When BaPd2Sn (P63/mmc) is calculated with r2SCAN meta-GGA, the DOS at the Fermi level (SOC included) is 0.57 per eV per atom. We ran r2SCAN+rVV10 on PdIn6Bi2 (P-62m) and found that its DOS at the Fermi level (SOC included) is 0.37 per eV per atom.